| Compound | System | Theory | Remark | Result |
|---|---|---|---|---|
| the aqueous cleavage of the Si-C bond of Si(OH)3-CH3 (a cluster model of a low-k organosilicate) by NH2O⁻ | 3 further explicit waters, etchant at 1 mol/L, associative path | ωB97M-V/C-PCM//B3LYP-D4 | this method missed its lab check; B3LYP-D4 and ωB97M-V disagree, so the saddle may be misplaced | free energy of activation ΔG_act (25 °C, max. rise from reactants or any prior minimum) 139.3 kJ/mol; decadic logarithm of the Eyring–Polanyi rate per bond in s⁻¹ at 25 °C with etchant at 1 mol dm⁻³ -11.6 |
| interstitial O in amorphous In-Zn oxide (In:Zn = 2:1) | at a site where it rests at charge 0 as a peroxide ion, with O bonded to In at 2.17 Å, In at 2.18 Å, and O bonded to In at 2.14 Å, In at 2.26 Å | HSE | a learned potential made the glass; not checked against measurements, and a related check on crystals missed; a single hole may be bound too weakly; one site in one model | effective Hubbard correlation energy U of the defect -0.78 eV |